DFT results

r²SCAN run on oxygen vacancy in amorphous mixed In–Ga oxide, metal ratio In:Ga = 2:1, E_F at the CBM, referenced to ½O₂ (remark: a learned potential made the glass; not checked against measurements; some of its traps are shallow in r2SCAN, and may ionise in a larger cell) finished: standard deviation over sites of the formation energy (charge 0) = 0.44 eV
HISS run on interstitial H in amorphous In-Zn oxide (In:Zn = 2:1), Fermi level at the conduction band minimum, against ½H2 (remark: a learned potential made the glass; not checked against measurements) finished: standard deviation over sites of the formation energy (charge +1) = 0.27 eV
HSE06 run on interstitial hydrogen in amorphous InGaZnO₄ quenched at 270 K/ps, E_F at the CBM, referenced to ½H₂ (remark: a learned potential made the glass; not checked against measurements; some of its traps are shallow in r2SCAN, and may ionise in a larger cell) finished: standard deviation over sites of the formation energy (charge -1) = 0.45 eV
DD-PBE0 run on oxygen vacancy in amorphous mixed In–Ga oxide, metal ratio In:Ga = 1:5, E_F at the CBM, referenced to ½O₂ (remark: a learned potential made the glass; not checked against measurements) finished: standard deviation over sites of the formation energy (charge +2) = 0.81 eV, standard deviation over sites of the formation energy (charge 0) = 0.35 eV
DD-PBE0 run on Cl on O's site in amorphous In-Ga-Zn oxide (In:Ga:Zn = 2:3:1), Fermi level at the conduction band minimum, against ½Cl2 and ½O2 (remark: a learned potential made the glass; not checked against measurements; some of its traps are shallow in r2SCAN, and may ionise in a larger cell) finished: standard deviation over sites of the formation energy (charge -1) = 0.60 eV
DD-PBE0 run on F on O's site in amorphous In-Ga-Zn oxide (In:Ga:Zn = 1:3:2), Fermi level at the conduction band minimum, against ½F2 and ½O2 (remark: a learned potential made the glass; not checked against measurements; some of its traps are shallow in r2SCAN, and may ionise in a larger cell) finished: standard deviation over sites of the formation energy (charge -1) = 0.47 eV
HSE06 (relaxed in HSE06) run on fluorine interstitial (F_i) in amorphous In-Ga oxide with In:Ga = 3:1, E_F at the CBM, referenced to ½F₂ (remark: a learned potential made the glass; not checked against measurements) finished: standard deviation over sites of the formation energy (charge -1) = 0.22 eV
DD-PBE0 run on substitutional H on an O site in amorphous indium zinc oxide (In/Zn = 1/1), Fermi energy set to the CBM, with respect to ½O₂ and ½H₂ (remark: a learned potential made the glass; not checked against measurements; some of its traps are shallow in r2SCAN, and may ionise in a larger cell) finished: standard deviation over sites of the formation energy (charge -1) = 0.75 eV